r²SCAN+rVV10 run on individual Mn atom on a free-standing 1H-MoSe₂ membrane with a defect cut from its upper face by removing one Mo and three Se atoms bonded to it (remark: not checked against measurements; the top is a crossing of two electronic states; assumes that the spin changes freely; leaving the opening costs more) finished: barrier to pass through the sheet from where it lands (from above) = 0.09 eV, barrier to pass through the sheet from where it lands (from below) = 0.02 eV
PW6B95-D3(BJ)//ωB97X-D3(BJ) run on gas-phase ligand exchange Ru(Me-amd)2(CO)2 + Si2H6 → RuH(Me-amd)(CO)2 + CH3NC(CH3)N(CH3)SiH2SiH3, Me-amd: N,N'-dimethylacetamidinate (remark: not checked against measurements) finished: transition-state enthalpy at 298 K (relative to the separated reactants, singlet path, step 2 of 2) = 68.9 kJ/mol